crystal  symmetry  case  method  mean NN distance [Å]  slab thickness between the outermost nuclei [Å]  closest atom–atom distance [Å]
Ta2O5  Pmmn  (010) surface, 13.0 Å film  DFT-PBEsol  1.929  11.01  1.881
TiAl2  Cmcm  (001) surface, 3.8 Å film  DFT-PBEsol  2.688  1.885  2.678